Simulation summary

With PBE0-D3(BJ), we obtain for the gas-phase reaction V(NHMe)4 → VH(NHMe)3 + HN=CH2 (remark: not checked against measurements; the saddle lies below the separated products) an enthalpy of activation at 298 K (one step) of 199.5 kJ/mol and a ΔS‡ (298 K, 1 bar), one step of 3 J/(mol K).
With PBE0-D3(BJ)//ωB97X-D3(BJ), we obtain for the abstraction reaction ScCl$_3$ + SiH$_3$ → ScCl$_2$ + SiH$_3$Cl in the gas phase (remark: the same calculation in ωB97M-V missed its lab check on activation energies; the saddle lies below the separated products) a ΔH‡(298 K) relative to separated reactants on the doublet surface of -29.5 kJ/mol.
Calculations on the gas-phase reaction SiMe3(NEt2) → SiMe3(NHEt) + C2H4 with ωB97M-V//PBE0-D3(BJ) (remark: not checked against measurements) yield an enthalpy of activation at 298 K (one step) of 276.5 kJ/mol, a ΔG‡ (298 K, 1 bar), one step of 278 kJ/mol, a ΔG‡ (500 K, 1 bar), one step of 278 kJ/mol and a ΔG‡ (700 K, 1 bar), one step of 278 kJ/mol.
Calculations on the gas-phase reaction Rh(Me-amd)(CO)2 + H2 → RhH(CO)2 + HMe-amd (Me-amd: N,N'-dimethylacetamidinato) with CCSD(T)//PBE0-D3(BJ) (remark: not checked against measurements; the saddle lies below the separated products; a lower saddle may have been missed; oxidative addition wasn't searched) yield a single-step enthalpy barrier at 298 K from separated reactants of 79.1 kJ/mol.
With ωB97M(2)//PBE0-D3(BJ), we obtain for the gas-phase reaction SiMe3(NMe2) + NH3 → SiMe2(NH2)(NMe2) + CH4 (remark: not checked against measurements; the barrier from the reactants' complex may be much higher) a single-step enthalpy barrier at 298 K from separated reactants of 213.9 kJ/mol.
Calculations on the gas-phase reaction Ru(C2H5)Cp(CO)2 + SiF(OSiH3)3 → RuCpF(CO)2 + Si(OSiH3)3(CH2CH3) (second reactant: a molecular model of a fluoride; surface modeled: silica) with PW6B95-D3(BJ)//ωB97X-D3(BJ) (remark: not checked against measurements; part of the path wasn't followed, so the barrier may be higher) yield a ΔH‡ (298 K, singlet path, vs. separated reactants) of 184.7 kJ/mol.
With ωB97M(2)//PBE0-D3(BJ), we obtain for the gas-phase reaction Ti(NEt2)4 → TiH(NEt2)3 + EtN=CHMe (remark: not checked against measurements) an enthalpy of activation at 298 K (one step) of 180.3 kJ/mol.
With r²SCAN-D4//PBE0-D3(BJ), we obtain for the gas-phase reaction BCl2(NHiPr) → BCl2(NH2) + propene (remark: not checked against measurements) an enthalpy of activation at 298 K (one step) of 300.5 kJ/mol.
With PBE0-D3(BJ), we obtain for the gas-phase reaction HMe-amd → CH3NC(CH3)NCH2 + H2 (HMe-amd: N,N'-dimethylacetamidine) (remark: the same calculation in ωB97M-V missed its lab check on main-group barriers) an activation enthalpy at 298 K (one step) of 308.3 kJ/mol and an entropy of activation at 298 K and 1 bar for a single step of -17 J/(mol K).
With ωB97M-V//ωB97X-D3(BJ), we obtain for the gas-phase protolysis Rh(CH2CHCH2)3 + HI → Rh(CH2CHCH2)2I + CH3CHCH2 (remark: this method missed its lab check on activation energies) a ΔH‡ (298 K, singlet path, vs. separated reactants) of 30.7 kJ/mol.
Calculations on the homogeneous gas reaction in which Rh(CH$_2$CHCH$_2$)(CO)$_2$ oxidatively adds Si$_2$H$_6$ to afford Rh(CH$_2$CHCH$_2$)(SiH$_3$)$_2$(CO)$_2$ with PW6B95-D3(BJ)//ωB97X-D3(BJ) (remark: the same calculation in ωB97M-V missed its lab check on activation energies) yield a ΔH‡ (298 K, singlet path, vs. separated reactants) of 25.5 kJ/mol.
With RPBE//PBE0-D3(BJ), we obtain for the gas-phase reaction Co(EtCp)2 → Co + [CH3][CH2][C]1[CH][CH][CH][CH]1[CH]1[CH][CH][CH][C]1[CH2][CH3] (remark: the same calculation in ωB97M-V missed its lab check on main-group barriers; the saddle lies below the separated products; a ground state's spin is unsure; a bond opens before this saddle, over an unknown barrier; the products need a change of spin) an activation enthalpy at 298 K (one step) of 249.0 kJ/mol.
With ωB97M-V//ωB97X-D3(BJ), we obtain for the homogeneous gas reaction in which WOCl$_4$ and Al(C$_2$H$_5$)$_3$ swap ligands to yield WO(C$_2$H$_5$)Cl$_3$ and Al(C$_2$H$_5$)$_2$Cl (remark: not checked against measurements) a ΔH‡ (298 K, singlet path, vs. separated reactants) of -26.2 kJ/mol.
Calculations on the gas-phase reaction Ta(OMe)5 + H2O → Ta(OH)(OMe)4 + MeOH with r²SCAN-D4//PBE0-D3(BJ) (remark: not checked against measurements; the saddle lies below the separated products; the reactants first form a complex; the barrier from the reactants' complex may be much higher) yield a single-step enthalpy barrier at 298 K from separated reactants of -29.8 kJ/mol.
Calculations on the gas-phase reaction Rh(EtCp)(chd) → Rh(cyclo[CH2CHCHCHCHCH]) + cyclo[C(CH2CH3)CHCH2CHCH] (chd: 1,3-cyclohexadiene) with RPBE//PBE0-D3(BJ) (remark: the same calculation in ωB97M-V missed its lab check on main-group barriers; the saddle lies below the separated products; a bond opens before this saddle, over an unknown barrier) yield an activation enthalpy at 298 K (one step) of 243.4 kJ/mol.
Calculations on the gas-phase reaction BMe3 + HF → BMe2F + CH4 with CCSD(T)//PBE0-D3(BJ) (remark: not checked against measurements; the barrier from the reactants' complex may be much higher) yield a single-step enthalpy barrier at 298 K from separated reactants of 80.5 kJ/mol.
Calculations on the gas-phase reaction PH2(NEt2) → PH2(NHEt) + C2H4 with ωB97M(2)//PBE0-D3(BJ) (remark: not checked against measurements) yield an enthalpy of activation at 298 K (one step) of 285.5 kJ/mol.
With PBE0-D3(BJ), we obtain for the gas-phase reaction SiH3Et → SiH2 + C2H6 (remark: the same calculation in ωB97M-V missed its lab check) an enthalpy of activation at 298 K (one step) of 277.7 kJ/mol and a ΔS‡ (298 K, 1 bar), one step of 10 J/(mol K).
With CCSD(T)//PBE0-D3(BJ), we obtain for the gas-phase reaction Al(CH3CH(CH2)CH3)3 → AlH(CH3CH(CH2)CH3)2 + CH3C(CH2)CH3 (remark: the same calculation in ωB97M-V missed its lab check on main-group barriers) an activation enthalpy at 298 K (one step) of 109.6 kJ/mol.
With r²SCAN-D4//PBE0-D3(BJ), we obtain for the gas-phase reaction Si2H6 + NH3 → SiH2(SiH3)(NH2) + H2 (remark: not checked against measurements; the barrier from the reactants' complex may be much higher) a single-step enthalpy barrier at 298 K from separated reactants of 146.3 kJ/mol.
Calculations on the gas-phase reaction Si(NEt2)4 → SiH(NEt2)3 + EtN=CHMe with ωB97M-V//PBE0-D3(BJ) (remark: not checked against measurements) yield an enthalpy of activation at 298 K (one step) of 328.9 kJ/mol, a ΔG‡ (298 K, 1 bar), one step of 329 kJ/mol, a ΔG‡ (500 K, 1 bar), one step of 328 kJ/mol and a ΔG‡ (700 K, 1 bar), one step of 328 kJ/mol.
Calculations on the gas-phase conversion of Co(CH$_2$CHCH$_2$)(CO)$_3$ to CoCl(CO)$_3$ via protonolysis by HCl with release of CH$_3$CHCH$_2$ with CCSD(T)//ωB97X-D3(BJ) (remark: the same calculation in ωB97M-V missed its lab check on activation energies; a large T1 diagnostic; part of the path wasn't followed, so the barrier may be higher; its basis overbinds saddles with such heavy atoms, so the barrier is probably too low) yield a ΔH‡ (298 K, singlet path, vs. separated reactants) of 93.1 kJ/mol.
Calculations on the gas-phase reaction AlH(CH3)F → Al(CH2)F + H2 with ωB97M(2)//PBE0-D3(BJ) (remark: the same calculation in ωB97M-V missed its lab check on main-group barriers) yield an activation enthalpy at 298 K (one step) of 320.5 kJ/mol.
Calculations on the gas-phase reaction Mo(NEt2)5 → Mo(NHEt)(NEt2)4 + C2H4 with ωB97M-V//PBE0-D3(BJ) (remark: not checked against measurements) yield an enthalpy of activation at 298 K (one step) of 264.8 kJ/mol, a ΔG‡ (298 K, 1 bar), one step of 262 kJ/mol, a ΔG‡ (500 K, 1 bar), one step of 261 kJ/mol and a ΔG‡ (700 K, 1 bar), one step of 261 kJ/mol.